Computed values

Q: What does LDA give for the (110) surface of SnTe3 [P4/mmm] (slab thickness = 12.6 Å)?
A: The surface energy γ is 0.25 J/m2.

Task: estimate the LDA (VWN) result for the (110) surface of GeTi3 [Cmcm] (slab thickness = 10.0 Å) (remark: doubtful: it includes the strain energy of another functional's geometry).
Answer: surface energy γ 2.31 J/m2

Q: What does SCAN give for the (100) surface of Ag3PSe4 [Pmn21] (15.7 Å film) (remark: doubtful: it includes the strain energy of another functional's geometry)?
A: The surface energy γ is 0.28 J/m2.

Q: What does BEEF-vdW give for the (010) surface of Ga5NiSc6 [Cmmm] (slab thickness = 20.8 Å) (remark: doubtful: it includes the strain energy of another functional's geometry)?
A: The surface energy γ is 1.20 J/m2.

Q: What does PBEsol give for the (11-20) surface of NaNdSe2 [R-3m] (slab thickness = 4.2 Å)?
A: The surface energy γ is 0.62 J/m2.

Task: estimate the BEEF-vdW result for the (010) surface of CdCu2GeSSe3 [Cm] (slab thickness = 16.0 Å) (remark: doubtful: it includes the strain energy of another functional's geometry).
Answer: surface energy γ 0.45 J/m2

Q: What does PBEsol give for the (100) surface of CaCuRuSi2 [I-4m2] (slab thickness = 6.0 Å)?
A: The surface energy γ is 1.59 J/m2.

Task: estimate the MACE-MPA-0 (machine-learned potential) result for the (100) surface of AuS2Tl [P4/mbm] (slab thickness = 3.7 Å).
Answer: surface energy γ 0.16 J/m2

Q: What does r2SCAN+D3(BJ)-ATM give for the (11-20) surface of VMoN2 [P-6m2] (7.0 Å film)?
A: The surface energy γ is 3.07 J/m2.

Q: What does SevenNet-l3i5 (machine-learned potential) give for the (110) surface of AlZn3Zr4 [P4/mmm] (slab thickness = 4.3 Å)?
A: The surface energy γ is 1.33 J/m2.

Task: estimate the LDA result for the (11-20) surface of wurtzite MnTe [P6_3mc] (slab thickness = 4.4 Å) (remark: not the ground state; doubtful: it includes the strain energy of another functional's geometry).
Answer: surface energy γ 0.48 J/m2

Task: estimate the PBEsol result for the (010) surface of GeNi2SiTi2 [Pmc2_1] (slab thickness = 21.1 Å).
Answer: surface energy γ 2.58 J/m2

Q: What does PBEsol give for the (010) surface of Ti3Ir2CuGaAl2 [Amm2] (18.6 Å film)?
A: The surface energy γ is 2.60 J/m2.

Q: What does HISS+SOC give for the (110) surface of AsCdPSr2 [Cmc2_1] (slab thickness = 12.6 Å) (remark: doubtful: it includes the strain energy of another functional's geometry)?
A: The surface energy γ is 0.94 J/m2.

Task: estimate the HSE03 result for the (001) surface of SnTa [P2_13] (slab thickness = 5.4 Å) (remark: doubtful: it includes the strain energy of another functional's geometry).
Answer: surface energy γ 1.36 J/m2

Q: What does r²SCAN give for the (100) surface of CuMn4O8 [C2/m] (slab thickness = 3.8 Å) (remark: doubtful: it includes the strain energy of another functional's geometry)?
A: The surface energy γ is 1.20 J/m2.

Q: What does MACE-MPA-0 (machine-learned potential) give for the (11-20) surface of Ni6Pd [R-3m] (slab thickness = 3.8 Å)?
A: The surface energy γ is 2.08 J/m2.

Task: estimate the PBEsol result for the (010) surface of Y2Se3 [C2/c] (6.0 Å film).
Answer: surface energy γ 0.53 J/m2

Task: estimate the r²SCAN result for the (010) surface of In3Al2N3P2 [Cm] (7.2 Å film).
Answer: surface energy γ 0.90 J/m2

Q: What does HISS give for the (11-20) surface of Co3IrNi2 [P3m1] (slab thickness = 6.4 Å) (remark: doubtful: it includes the strain energy of another functional's geometry)?
A: The surface energy γ is 1.57 J/m2.

Q: What does r2SCAN+SOC give for the (110) surface of CaMgYZn [P4mm] (slab thickness = 7.6 Å) (remark: doubtful: it includes the strain energy of another functional's geometry)?
A: The surface energy γ is 0.86 J/m2.

Task: estimate the HSE06 result for the (001) surface of CuO4Ru [P2_1/c] (slab thickness = 10.3 Å) (remark: doubtful: it includes the strain energy of another functional's geometry).
Answer: surface energy γ 0.63 J/m2

Q: What does PBEsol give for the (101) surface of Cr2Fe5 [I4/mmm] (slab thickness = 8.4 Å) (remark: doubtful)?
A: The surface energy γ is 3.21 J/m2.

Q: What does LDA give for the (010) surface of BiGa2In6 [C2/m] (slab thickness = 9.4 Å) (remark: doubtful: it includes the strain energy of another functional's geometry)?
A: The surface energy γ is 0.51 J/m2.

Q: What does PBEsol give for the (11-20) surface of Co2NiSi5Ta [P3m1] (slab thickness = 3.8 Å)?
A: The surface energy γ is 2.07 J/m2.

Q: What does PBEsol give for the (100) surface of AlI4Na [I-4] (slab thickness = 14.3 Å)?
A: The surface energy γ is 0.02 J/m2.

Q: What does PBEsol give for the (100) surface of AsCdCs [P4/nmm] (slab thickness = 13.8 Å)?
A: The surface energy γ is 0.38 J/m2.

Q: What does PBEsol give for the (111) surface of BCa2Rh6 [Fm-3m] (slab thickness = 18.7 Å)?
A: The surface energy γ is 1.68 J/m2.

Task: estimate the r²SCAN result for the (100) surface of SnPtO4 [Cmmm] (9.8 Å film).
Answer: surface energy γ 1.81 J/m2

Q: What does HISS give for the (001) surface of PdAu2Sn2 [C2/c] (9.8 Å film) (remark: doubtful: it includes the strain energy of another functional's geometry)?
A: The surface energy γ is 0.82 J/m2.

Q: What does r2SCAN+SOC give for the (10-10) surface of AuIr2La3Mg3 [P-62m] (slab thickness = 6.5 Å) (remark: doubtful: it includes the strain energy of another functional's geometry)?
A: The surface energy γ is 1.01 J/m2.

Task: estimate the MACE-MPA-0 (machine-learned potential) result for the (110) surface of O2Pb [C2/m] (slab thickness = 8.8 Å).
Answer: surface energy γ 0.97 J/m2